r2SCAN+rVV10 gives K3InSb2 (space group Ibam) (temperature: 300) a c-axis phonon thermal conductivity κph at T = 300 K (Boltzmann transport equation, r²SCAN meta-GGA) of 0.72 W/(m K).